{"compound": "titanium(IV) selenide (TiSe2)", "space_group": "Fd-3m, #227", "system": "(001) surface, 7.5 Å thick layer", "method": "r2SCAN+SOC", "work function [eV]": 5.54}
{"compound": "ordered CdSi0.5Ge0.5O3", "space_group": "R3, #146", "method": "mTASK", "electron effective mass [m_e]": 0.29}
{"compound": "Cs2CaCl2I2", "space_group": "I4/mmm", "system": "Te substituting for Cl, 1 in 10", "method": "DD-r2SCANH", "remark": "doubtful", "theoretical widest gap near the Fermi level [eV]": 3.200}
{"compound": "chalcopyrite-type CuPN2", "system": "substitutional Rh on the P site, Rh doping level: 6.25%", "method": "DSH", "remark": "doubtful", "theoretical widest gap near the Fermi level [eV]": 2.291}
{"compound": "dimagnesium silicate (Mg2SiO4)", "space_group": "I-42d, #122", "system": "neutral interstitial Si, 56-atom cell, μi = μi(pure element)", "method": "r2SCAN", "formation energy [eV]": 6.10}
{"compound": "ordered Sn0.5Si0.5C", "space_group": "R3m, #160", "system": "substitutional Bi on the Sn site, 1 of 7 replaced", "method": "r2SCAN", "lattice constant a [Å]": 3.316, "lattice constant c [Å]": 17.36, "mean distance from the doped site to its 3 nearest neighbours [Å]": 2.221, "change in volume per atom [%]": 0.746}
{"compound": "NiAgAl2", "space_group": "P4/mmm", "system": "(110) surface, 6.1 Å film", "method": "r2SCAN", "surface energy [J/m2]": 1.29}
{"compound": "SrRuGa", "space_group": "P4/nmm", "method": "MACE-MPA-0 (machine-learned potential)", "formation energy [eV/atom]": -0.30}
{"compound": "Sr3BiS4", "space_group": "I4/mmm, #139", "system": "(100) surface, 6.0 Å thick layer", "method": "r2SCAN", "surface energy [J/m2]": 0.45}
{"compound": "IrRhAl4", "space_group": "C2/m, #12", "method": "MACE-MPA-0 (machine-learned potential)", "volume [Å³/atom]": 14.2}
{"compound": "Mn3Fe4Co", "space_group": "Pmm2", "method": "r2SCAN", "remark": "doubtful: the cell isn't fully relaxed", "Poisson's ratio (Hill average)": 0.336, "longitudinal speed of sound in a polycrystal [km/s]": 5.364, "transverse speed of sound in a polycrystal [km/s]": 2.668, "elastic Debye temperature [K]": 383.2}
{"compound": "BaNbNiAs2", "space_group": "I-4m2, #119", "method": "BLYP", "density of states within about 0.4 eV of the Fermi level [states/eV per atom]": 0.716}
{"compound": "Ti2Si3", "space_group": "P6_3/mmc, #194", "system": "neutral Si vacancy (7-fold site), simulation box of 40 atoms", "method": "r2SCAN", "mean outward shift of the defect site's first shell of neighbours [Å]": -0.032, "largest shift of a host atom [Å]": 0.198}
{"compound": "RbLi2BiCl6", "space_group": "R-3", "system": "(11-20) surface, 6.6 Å film", "method": "HSE06", "remark": "doubtful: it includes the strain energy of another functional's geometry", "surface energy [J/m2]": 0.11}
{"compound": "Cd2ZnSe3", "space_group": "Imm2, #44", "method": "r2SCAN", "lattice constant a [Å]": 4.203, "lattice constant b [Å]": 12.67, "lattice constant c [Å]": 6.004}
{"compound": "BaSrPtO3", "space_group": "C2/m, #12", "system": "(100) surface, 12.9 Å thick layer", "method": "r2SCAN", "surface energy [J/m2]": 0.63}
{"compound": "SrZrCu10", "space_group": "Pmmm, #47", "system": "substitutional Pd on the Cu site (site 2 of 5), 1 of 20 replaced", "method": "r2SCAN+SOC", "density of states within about 0.4 eV of the Fermi level [states/eV per atom]": 0.509}
{"compound": "Lu2GeTe", "space_group": "I-42d, #122", "method": "MACE-MPA-0 (machine-learned potential)", "volume [Å³/atom]": 35.5}
{"compound": "Ge7Si4C", "space_group": "Cm", "system": "neutral H interstitial, 36-atom cell, from the pure elements", "method": "PBEsol", "formation energy [eV]": -0.77}
{"compound": "YPd5Ga", "space_group": "P4/mmm, #123", "method": "BLYP", "density of states within about 0.4 eV of the Fermi level [states/eV per atom]": 0.391}
{"compound": "Fe2NiTe2", "space_group": "Ibam", "method": "r2SCAN+D3(BJ)", "formation energy [eV/atom]": -0.06}
{"compound": "Au2SnBi2", "space_group": "P21/m", "system": "(010) surface, 6.5 Å film", "method": "HSE06", "work function [eV]": 4.17}
{"compound": "ordered Cd0.2Zn0.8Se0.8Te0.2", "space_group": "Imm2, #44", "system": "(010) surface, 6.2 Å thick layer", "method": "PET-MAD-S 1.6 (machine-learned potential)", "surface energy [J/m2]": 0.43}
{"compound": "ordered Mg0.5Zn0.5S", "space_group": "Pnma, #62", "system": "(001) surface, 20.6 Å thick layer", "method": "PBEsol", "surface energy [J/m2]": 0.55}